Computed values

| crystal | symmetry | case | functional | remark | result |
|---|---|---|---|---|---|
| methylated amorphous SiO₂ with 2.8 Si-CH₃/nm² and 1.4 OH/nm² (model of SiOCH) | - | reaction O-H* + GeH4 → O-GeH3* + H2, A = 1.45 nm², P = 10 Pa | transition-state theory on optB88-vdW//r2SCAN+rVV10 | r2SCAN+rVV10 missed its lab check on sticking probabilities; one patch of a glass that a learned potential made; the slab may have a lower form | log10 of the net turnover frequency in s⁻¹ at 150 °C, neglecting competing reactions -16.6; log10 of the net turnover frequency in s⁻¹ at 250 °C, neglecting competing reactions -13.2; log10 of the net turnover frequency in s⁻¹ at 350 °C, neglecting competing reactions -10.8; log10 of the net turnover frequency in s⁻¹ at 450 °C, neglecting competing reactions -9.0 |
| monoclinic HfO₂ | P2₁/c | Ru at an interstitial site (Ruᵢ), total magnetic moment 2 μB for q = +2 and 1 μB for q = +1 | HSE06 | the spin is unsure | (2+/1+) charge transition level above the VBM 2.71 eV; (2+/1+) charge transition level below the CBM 3.01 eV |
| a-Si₃N₄ slab terminated by NH₂ (4.3 nm⁻²) and NH (4.3 nm⁻²) | - | reaction N-H* + Hf(NMe2)4 → N-Hf(NMe2)3* + HNMe2 (Hf(NMe2)4 = tetrakis(dimethylamido)hafnium) at a full inhibitor layer of butanoic acid (bound by nPrCOOH + NH2* → C4H7O2* + NH3; 4.3 per nm²), less one molecule per cell,, 1.16 nm² supercell | r2SCAN+rVV10 | not checked against measurements; its edge-sharing tetrahedra may be unusually reactive; one patch of a glass that a learned potential made; the separated products may be too high; the slab has a lower form | overall reaction energy, separated reactants to separated products 1.02 eV |
| Ge | Fd-3m | interstitial Li at the 30° Shockley partial, Burgers vector 1/6⟨112⟩, line along ⟨110⟩, glide plane (111), core structure: glide set, with its core atoms paired along the line, one defect per 16.1 Å of line | HSE06 on r2SCAN geometries | the same calculation in r2SCAN missed its lab check in Si; an electronic state is unsure | dislocation binding energy for a Fermi level 0.11 eV above the valence band maximum, positive if attractive 0.34 eV; dislocation binding energy for a Fermi level 0.61 eV above the valence band maximum, positive if attractive 0.34 eV |
| zinc-blende AlP | F4̄3m | Si incorporated on the Al sublattice (Si_Al), +1 charge state, excluding phonon scattering by free carriers | PBEsol (partly with r2SCAN force constants) + T-matrix and Boltzmann transport | the same calculation in r2SCAN missed its lab check on dopants that give free carriers; the defect's scattering is probably a little low | lattice thermal conductivity κ_L (300 K, 1e17 defects/cm³) 82.6 W/m-K; κ_ph (T = 300 K, n_def = 1 × 10¹⁸ cm⁻³) 82.5 W/m-K; phonon thermal conductivity at 300 K and a defect density of 1 × 10¹⁹ cm⁻³ 81.4 W/m-K; lattice heat conductivity for 1 × 10²⁰ defects per cubic centimetre at 300 K 72.6 W/m-K; lattice thermal conductivity κ_L (300 K, 1e21 defects/cm³) 46.6 W/m-K |
| RuAl | Pm-3m | free-standing 0.21 nm thick (110) film, 1 atomic layer, 300 K, current along [1-10] | PBEsol on rescaled r2SCAN geometries | not checked against measurements | ballistic conductance per unit width G/W 4.84 G₀/nm; ballistic electrical conductance divided by cross-section area 1.78 ×10¹⁵ S/m²; ballistic conductance per unit area relative to bulk 1.30; (σ/τ)/(σ/τ)_bulk at equal constant τ 1.75; majority-spin fraction of the ballistic conductance 41 % |
| wurtzite GaN | P63mc | interstitial Ni, in the lowest form on its migration path | r²SCAN | a rival form or path lies close; not checked against measurements | relaxation volume for q = +2, E_F at the VBM 10.5 Å^3; defect relaxation volume in charge state +2 at E_F = E_CBM 21.9 Å^3 |
| removal of one neutral fluorine atom from IrO₂F⁺ in vacuum to leave IrO₂⁺ | - | - | ωB97M-V//ωB97X-D3(BJ) | not checked against measurements | energy change on dissociation at 0 K 3.68 eV |
| perovskite (BaTiO₃)_8 cell with 1 O missing and Y occupying 2 of the Ti positions | - | energetically preferred among sampled configurations, mechanically free, P1 structure | PBEsol | not checked against measurements | wavenumber of the lowest-lying optic mode at the Brillouin-zone centre (39-atom cell, no LO–TO splitting) 72 cm^-1; highest Γ-point optical phonon frequency (39-atom cell, without LO-TO splitting) 821 cm^-1 |
| Si2=N• dangling bond near the Si₂N₂O/Si(001) interface | - | 4.7 Å into the amorphous Si2N2O from interface 2, total charge 0, reaction: N-H + H′2 → N-H′ + HH′ | HSE06 | one path at one site in one model; not checked against measurements | energy of the reaction's starting structure, taking the isolated uncharged passivated site plus H₂ in vacuum as zero 0.87 eV; ΔE_TS relative to a lone neutral passivated DB and H₂ gas 3.61 eV; E_FS relative to isolated neutral passivated site + H₂(g) 0.87 eV |
| Ca₃Ir₄Si₄ | I4̄3m | r2SCAN-relaxed structure | HSE06 + Boltzmann transport with a constant mean free path | the same calculation in r2SCAN missed its lab check | weak-field ordinary Hall coefficient at 295 K 0.207 ×10⁻¹⁰ m³/C |
| gaseous TaBr4Cl | - | - | ωB97X-D3(BJ) | - | dipole moment μ 0.05 D |
| Sr- and Mo-codoped o-ZrO₂ (Pca2₁), Sr at 6.25% and Mo at 6.25% of the cation sublattice | - | zero stress, single Zr₂₈Sr₂Mo₂O₆₄ SQS, single domain, axis 1 ∥ long axis, axis 3 ∥ P (fluorite reference) | LDA | not checked against measurements | e31 piezoelectric coefficient -1.75 C/m2; e32 piezoelectric coefficient -1.92 C/m2; e15 piezoelectric coefficient -0.18 C/m2; e24 piezoelectric coefficient 0.94 C/m2 |
| antipolar orthorhombic (Pbca) ZrO2 with La on 12.5% of the cation sites and compensating vacancies on 3.12% of the O sites, with the dopants filling adjacent cation planes in turn, normal to the polar phase's a axis | - | fully relaxed Zr₂₈La₄O₆₂ supercell | r²SCAN | not checked against measurements; a more distorted form of the stress-free polar phase is lower | energy relative to the polar orthorhombic Pca2_1 phase -16.4 meV per formula unit |
| transition structure for formation of SiHBr₃ and SiH₃SiH₂Br via gas-phase ligand exchange of SiBr₄ with Si₂H₆ | - | on the singlet surface | ωB97X-D3(BJ) | - | bond-breaking Si···Br distance 2.33 Å; Mayer bond order of the breaking Si–Br bond 0.86; bond-breaking Si···H distance 1.67 Å; Mayer bond order of the breaking Si–H bond 0.43; length of the forming Si–H bond 1.62 Å; Mayer bond index for the forming Si-H bond 0.49 |
| adsorbed atomic aluminum on Al-terminated Al₃Ta(110) | - | surface cell area 1.4 nm² | optB88-vdW//rev-vdW-DF2 | not checked against measurements; lies above a mixture of thinner and denser layers in rev-vdW-DF2 | ΔE_f per adsorbate at 2.2 nm^-2 vs. Al(s), mean 0.18 eV; ΔE_f per adsorbate at 4.3 nm^-2 vs. Al(s), mean 0.12 eV; ΔE_f per adsorbate at 6.5 nm^-2 vs. Al(s), mean 0.10 eV; ΔE_f per adsorbate at 8.6 nm^-2 vs. Al(s), mean 0.06 eV; ΔE_f per adsorbate at 10.8 nm^-2 vs. Al(s), mean 0.06 eV; ΔE_f per adsorbate at 12.9 nm^-2 vs. Al(s), mean 0.04 eV |
| gas-phase dissociative electron attachment e⁻ + Ru(allyl)Br(CO)2 → Ru(allyl)(CO)2⁻ + Br | - | - | B2GP-PLYP-D3(BJ)//ωB97X-D3(BJ) | not checked against measurements | thermodynamic threshold energy at 0 K 0.50 eV |
| Cu | Fm3̄m | Cl-F complex formed by replacing two Cu atoms with one Cl and one F, periodic simulation cell of 108 sites | r²SCAN | not checked against measurements; the two sharing one site, which wasn't tried, may be lower; only an order of magnitude, with no vibrational entropy | base-10 logarithm of the mass-action constant for pair formation at 100 °C (dilute solution, concentrations per host atom) 10.8; base-10 logarithm of the mass-action constant for pair formation at 400 °C (dilute solution, concentrations per host atom) 5.9 |
| gas-phase ion-pair dissociation e⁻ + LuH₃ → LuH₂⁺ + H⁻ + e⁻ | - | - | r2SCAN-D4//ωB97X-D3(BJ) | not checked against measurements | thermodynamic threshold energy at 0 K 8.80 eV |
| amorphous In-Ga mixed oxide with a molar In-to-Ga ratio of 2:1 | - | Ga atom (neighbours O at 1.83, 1.84 and 1.86 Å; nearest metal Ga at 3.20 Å; 1.77 Å from the defect) with the most spin in its sphere at an O vacancy (charge +1; the missing O was bonded to 1 In and 2 Ga; nearest metals Ga at 1.8 Å, Ga at 2.1 Å, In at 2.3 Å, In at 3.1 Å and In at 3.5 Å) | HSE06 on r2SCAN geometries | a learned potential made the glass; it may ionize in a larger cell; this form is never the stable one in HSE06 | s-orbital spin population in the atom's PAW sphere 0.079 electrons; α minus β p-electron population in the atom's PAW sphere 0.087 electrons; d-orbital spin population in the atom's PAW sphere 0.011 electrons |
| NbSi₂ | P6₄22 | (101̄0)-oriented surface, outer planes as cut: Si/Si2/Nb/Si2 at depths of 0.0/0.7/1.3/2.0 Å | r2SCAN+rVV10//rev-vdW-DF2 | not checked against measurements | specific surface energy (at mid-range chemical potentials) 2.58 J m⁻² |
| thermal ALD of TaSi₂ on Si-terminated TaSi₂(101̄2) using Ta(CH₃)₃Cl₂ and then SiH₄ | - | doses: 10 Pa for 2 s then 100 Pa for 10 s, with 5 s purges | a mean-field microkinetic model on optB88-vdW//rev-vdW-DF2 (worse than guessing on published processes) | this model missed its lab check; the model has no sink for the precursor's carbon, so any that stays limits growth; no sign that the precursor is stable; saturation is unsure, as dense layers rebuild the surface | upper temperature limit of the ALD window (scanned from 50 to 400 °C) 100 °C |
| gaseous Ga(acac)3 | - | name: tris(acetylacetonato)gallium | ωB97X-D3(BJ) | - | central atom–ligand distance d(Ga–O) 1.963 Å; O-Ga-O bond angle (min.) 89 °; maximum O-Ga-O angle 179 ° |
| [Si(C₄H₃O₅)(OH)₃]²⁻(aq) | - | tetrahedral, singlet, ligand bound by 1 alcohol O; ligand, in any protonation state: L-malate | B3LYP-D4/C-PCM with no outer waters | - | bond length from Si to the ligand's alcohol O 1.636 Å; shortest Si–OH bond length 1.632 Å; maximum Si–OH bond distance 1.649 Å |